Computed values

| crystal | space group | system | functional | electron effective mass m* [m_0] |
|---|---|---|---|---|
| orthorhombic CaRbBr2I | Pmma | uniaxial [001] strain of +2.4%, laterally clamped | DFT-PBE | 0.36 |
| Al2PAs | R3m | - | DFT-r2SCAN | 0.32 |